Simulation summary

Pr₃Zn₁₁ in Immm, No. 71 by DFT (r2SCAN) -> imaginary part of the interband dielectric function at 3 eV 14, imaginary part of the interband dielectric function at 5 eV 7.0
MgMnAu2 in P4/mmm by DFT (r2SCAN) -> imaginary part of the interband dielectric function at 3 eV 6.0, imaginary part of the interband dielectric function at 5 eV 3.8